{"formula": "VWTaC3", "sg": "P3m1", "case": "(11-20)-oriented surface, 6.1 Å thick film", "xc": "DFT-r2SCAN", "surface energy σ [J/m²]": 2.90}